At the ωB97M-V//PBE0-D3(BJ) level, the gas-phase reaction MoF5(NEtMe) → MoF5 + NEtMe (remark: not checked against measurements; unsure, as CCSD(T) disagrees) shows a BDE at 298 K of 180.4 kJ/mol, a G(products) − G(reactants) at 298 K and 1 bar of 122 kJ/mol, a G(products) − G(reactants) at 500 K and 1 bar of 81 kJ/mol and a G(products) − G(reactants) at 700 K and 1 bar of 41 kJ/mol.
At the optB88-vdW//r²SCAN+rVV10 level, tetrakis(dimethylamido)titanium adsorbed on a full inhibitor layer of (dimethylamino)trimethylsilane (bound by SiMe3(NMe2) → SiC5H14N* + ½ H2; 1.9 per nm²), less one molecule per cell, on Ru (0001), bare (in-plane cell area 1.57 nm²) (remark: not checked against measurements) shows a molecular adsorption energy (negative if bound) of -1.60 eV.
According to scalar-relativistic r²SCAN, the isolated neutral Ga–Nb diatomic system (lowest electronic state found, classical scattering, repulsive part of the potential, vs. center-of-mass energy) (remark: not checked against measurements) has a transport cross-section σ_tr at E = 100 eV of 4.25 Å², a transport cross-section σ_tr at E = 300 eV of 2.62 Å², a transport cross-section σ_tr at E = 1000 eV of 1.43 Å² and a transport cross-section σ_tr at E = 3000 eV of 0.769 Å².
According to ωB97X-D3(BJ), gaseous Ni(EtCp)⁻ (triplet, anion of: (ethylcyclopentadienyl)nickel) (remark: a ground state's spin is unsure) has a shortest center-to-ligand Ni-C distance of 2.196 Å and a longest Ni–C distance from the central atom to a ligand of 2.442 Å.
According to HSE06 on r²SCAN geometries, an O atom (bonded to 2 In and 1 Ga; 3.42 Å from the defect) at interstitial H (charge +1; as a hydroxyl; nearest metals Zn at 2.6 Å, In at 2.6 Å, In at 2.7 Å, Ga at 3.3 Å and Ga at 3.6 Å) in low-density amorphous structure of InGaZnO4 at 4.75 grams per cubic centimetre (remark: such values missed their lab check; a learned potential made the glass; includes a lasting rearrangement of the glass) has a NQCC C_Q for ¹⁷O of 6.41 MHz.
At the LAK with a full core hole on r²SCAN geometries level, an O atom (neighbours Ga at 1.82 Å (which has 4 O), Ga at 1.93 Å (5 O), In at 2.20 Å (5 O)) in amorphous In-Ga oxide (In:Ga = 1:1) (defect-free, quenched sample 2, 1 eV broadening, energy scale calibrated to ZnO's measured peak) (remark: not checked against measurements; a learned potential made the glass) shows an O K-edge absorption cross section at the 1st of 4 peaks of 1.02 Mb, an O K-edge absorption cross section at the 2nd of 4 peaks of 1.02 Mb, an O K-edge XANES intensity at the top of peak 3 of 4 (as a cross section) of 0.64 Mb and an O K-edge absorption cross section at the 4th of 4 peaks of 0.39 Mb.
At the rev-vdW-DF2 level, CH3CC(ads) → CH2CC(ads) + H(ads) on the Mo(321) surface (remark: not checked against measurements) shows a ΔE of reaction with adsorbates at infinite separation of -0.21 eV.
At the transition-state theory on HSE06-D3(BJ)//r²SCAN+rVV10 level, the etch step (*N)2(*NH)SiCl + HF(g) → (*N)2(*NH)SiF + HCl(g) (HF replacing Cl) on (0001)-oriented β-Si3N4 covered by NH2 and NH species at respective areal densities of 6.0 and 6.0 per nm² (A_cell = 1.50 nm²) (remark: r2SCAN+rVV10 missed its lab check on barriers) shows a log10(r/s⁻¹) for barrier crossing per vacant site from the gas at 1 Torr and 25 °C of -15.4, a log10(r/s⁻¹) for barrier crossing per vacant site from the gas at 1 Torr and 250 °C of -7.3, a log10(r/s⁻¹) for barrier crossing per vacant site from the gas at 1 Torr and 600 °C of -3.0, a decadic logarithm of the barrier-crossing rate constant in s⁻¹ from the adsorbed state at 25 °C of -13.1, a decadic logarithm of the barrier-crossing rate constant in s⁻¹ from the adsorbed state at 250 °C of -2.0 and a decadic logarithm of the barrier-crossing rate constant in s⁻¹ from the adsorbed state at 600 °C of 3.9.
According to r²SCAN+rVV10, GeCl4/α-cristobalite SiO2(101), single-silanol density 4.9 nm⁻² (0.61 intact molecules per nm²) (remark: this method missed its lab check) has a ΔE_ads (negative means binding) of -0.44 eV.
According to r²SCAN+rVV10, a free-standing (011) slab of polar orthorhombic (Pca21) HfO2 with 8 cation layers (polar axis: c, cell area: 37 Å², adsorbed H2O: 3 per face, H⁺ moved from positive to negative face: 1) (remark: not checked against measurements; some molecules are loosely bound and turn easily; sensitive to the arrangement of H; the k-mesh can miss a band edge) has an electron affinity of the P+ face measured from the bulk E_C of 1.54 eV and an electron affinity χ of the negatively poled surface, referenced to the bulk conduction band minimum of 1.62 eV.
At the r²SCAN+rVV10 level, the reaction N-AlMe2* + NH3 + NH3 → N-AlMe(NH2)* + CH4 + NH3 (co-reactant's ligand exchange; following N-H* + AlMe3 → N-AlMe2* + CH4; the grafted Al is bonded to one N and one NH2 of the surface) on AlN(10-10), with one NH2 on each top Al and one H on each top N (0.93 nm² cell) shows a TS distance between the H and N atoms that become bonded of 1.06 Å, a TS distance between the H and C atoms that become bonded of 1.53 Å, a TS distance between the Al and N atoms that become bonded of 1.87 Å, a transition-state interatomic distance of the N–H bond broken in the reaction, smaller of two values of 1.22 Å, a TS bond length of the longer of the two N–H bonds that are cleaved of 1.87 Å and a TS bond length of the Al–C bond that is cleaved of 2.24 Å.
At the transition-state theory on r²SCAN+rVV10 level, the reaction SiH2Cl2(g) → SiH2Cl* + Cl* (dissociative adsorption) at the two atoms of one dimer (bare Si and bare Si) on otherwise H-covered Si(001)-2×1, with one Ga atom in the nearest like top site that isn't bonded to the site (no H on Ga, 2.36 nm² cell) (remark: this method missed its lab check on barriers) shows a log10(rate/s⁻¹) per free site from the gas at 1 Torr, 400 °C of 3.4, a log10(rate/s⁻¹) per free site from the gas at 1 Torr, 600 °C of 2.9, a log10(rate/s⁻¹) per free site from the gas at 1 Torr, 800 °C of 2.7, a log10(rate/s⁻¹) per free site from the gas at 1 Torr, 1000 °C of 2.6, a log k (base 10, s⁻¹) referenced to the adsorbed state, T = 400 °C of 10.9 and a log k (base 10, s⁻¹) referenced to the adsorbed state, T = 600 °C of 11.1.
At the r²SCAN on r²SCAN+rVV10 geometries level, a surface Cu atom (bonded to H and 9 Cu; level with the adsorbate-free surface's top heavy atom; one of 2 alike) beside reacted AlH3(NMe3) (split into C3H11AlN (on Cu) and H (on Cu)) on bare (111)-oriented copper surface (surface concentration Γ = 1.14 nm⁻²) (remark: other products may be lower) shows a Q_Bader of Cu (ground state) of 0.07 e, a net Bader charge of the core-ionized copper atom, core-hole charge included of 0.56 e and a spread of the Cu 2p3/2 initial-state shifts across like atoms (highest minus lowest) of 0.14 eV.
At the ωB97M-V//ωB97X-D3(BJ) level, the gas-phase dissociative electron attachment e⁻ + SiH3(Me-amd) → SiH2(Me-amd)⁻ + H (Me-amd: N,N'-dimethylacetamidinato) (remark: not checked against measurements) shows an E_th (thermochemical, 0 K) of 2.31 eV.
According to ωB97M-V//r²SCAN+rVV10, Mo(CO)6 adsorbed on a full inhibitor layer of CF3COOH (bound by CF3COOH + OH* → C2O2F3* + H2O; 3.6 per nm²) on amorphous Al2O3 with 7.2 OH per nm² (1.11 nm² cell) (remark: not checked against measurements; one patch of a glass that a learned potential made; the slab has a lower form) has a molecular adsorption energy (negative if bound) of -0.65 eV.
According to DFT-PBEsol, interstitial F in MnP-type NiSi (Pnma) (in the lowest form on its migration path) (remark: a rival form or path lies close; not checked against measurements) has an algebraically smallest eigenvalue of P_ij, the elastic dipole tensor (positive if the crystal expands) of 12.8 eV, an intermediate eigenvalue of the elastic dipole tensor (positive for lattice expansion) of 17.7 eV and a highest principal component of the elastic dipole tensor, P_max (positive for expansion of the host) of 22.6 eV.
At the DFT-r2SCAN level, an In atom (bonded to 5 O at 2.07 to 2.23 Å) (the higher in coupling of 2 such) in amorphous In-Ga-Zn oxide (In:Ga:Zn = 3:1:2) (defect-free, quenched sample 2) (remark: such values missed their lab check, which had only other elements; a learned potential made the glass) shows a C_Q (e²qQ/h) of ¹¹⁵In of 327 MHz and a η (EFG) of 0.46.
According to PBE0-D3(BJ) on r²SCAN+rVV10 geometries, the reaction Si-O + H2O → Si-OH + H-O of one molecule with one Si-O bond in amorphous carbon-doped silicon oxide (SiCOH) with a methyl/Si molar ratio of unity (represented by Si22C22O33H66) (a single typical 1.63 Å bond between the attacked Si (bound to 3 O, 1 C) and the leaving O (bound to 2 Si, bond angle 148°)) (remark: the glass is a bond-switching model) has a theoretical zone-center band gap of the bare supercell before adding the molecule of 7.66 eV, a theoretical zone-centre energy gap of the cell before the neighbouring molecule reacts of 7.60 eV, a theoretical E_g(Γ) at the transition state of 7.53 eV and a theoretical cell bandgap at the Γ point after the reaction of 7.66 eV.
At the transition-state theory on optB88-vdW//r²SCAN+rVV10 level, the reaction Mo(PhEt)2 → Mo(PhEt)* + PhEt* (Mo(PhEt)2 = bis(ethylbenzene)molybdenum) at a full inhibitor layer of butanethiol (bound by BuSH → C4H9S* + ½ H2; 5.6 per nm²), less one molecule per cell, on clean (100)-oriented TiN surface (supercell area 1.78 nm², p_gas = 10 Pa) (remark: not checked against measurements; a structure isn't fully relaxed; from a constrained structure, not a true saddle; its electronic state is in doubt; the final products' energy is unknown; the inhibitors move aside, over an unknown barrier; the reference layer relaxed to a lower form; with estimated vibrations) shows a log10 of the site-normalised net rate (s⁻¹) at 150 °C, parallel reactions not considered of -89.2, a log10 of the site-normalised net rate (s⁻¹) at 250 °C, parallel reactions not considered of -72.5 and a log10 of the site-normalised net rate (s⁻¹) at 350 °C, parallel reactions not considered of -61.1.
At the r²SCAN + dilute-defect thermodynamics with r²SCAN vibrations level, interstitial Si in TiSi (Pnma) (in an open site, not as a dumbbell, lowest such form found) (remark: not checked against measurements; uses lower magnetic states in which it wasn't relaxed) shows a log10 of the equilibrium defect concentration per lattice site at 400 °C in the stoichiometric crystal of -30.6, a log₁₀ of the thermal-equilibrium defect concentration per lattice site at 400 °C for an 0.2 at.% Si excess of -19.4 and a log₁₀ of the thermal-equilibrium defect concentration per lattice site at 400 °C for an 0.2 at.% Ti excess of -41.1.
At the PBE0-D3(BJ) level, the gas-phase reaction cyclo[CH2CH2CH2CH2CHCH] → chd + H2 (chd: 1,3-cyclohexadiene) shows a ν‡ (magnitude of the imaginary frequency) of 1055 cm⁻¹, a C-H separation at the saddle point for the dissociating bond of 1.627 Å and a r‡(H–H), forming bond of 0.906 Å.
According to RPBE//r²SCAN+rVV10, the etch step (*Si)2SiF2 + HF(g) → (*Si)SiF3 + *SiH (HF breaking the Si-Si back bond; once the site has reacted with 1 HF) on Si(111), with one H on each top Si atom (1.15 nm² cell) (remark: r2SCAN+rVV10 missed its lab check on barriers) has an activation energy from the adsorbed state of 1.46 eV, an energy of the TS referenced to the separated reactants of 1.39 eV and a reverse activation barrier, E_a,rev of 2.11 eV.
According to DFT-PBEsol, Hf lattice sites left vacant at random in HfN (hafnium mononitride) (Fm-3m) (12.0 defects per 100 lattice sites, i.e. 24% of the Hf sublattice) has a shortest Hf–Hf distance of 2.89 Å, a d_min(Hf–N) of 1.89 Å and a shortest N–N distance of 2.53 Å.
At the rev-vdW-DF2//r²SCAN+rVV10 level, tetrakis(dimethylamido)hafnium adsorbed on a full inhibitor layer of trichloro(propyl)silane (bound by Si(nPr)Cl3 → SiC3H7* + 3 Cl*; 1.3 per nm²) on bare W(110) (1.48 nm² cell) (remark: not checked against measurements; the inhibitors move aside, over an unknown barrier) shows a molecular adsorption energy (negative if bound) of -1.16 eV.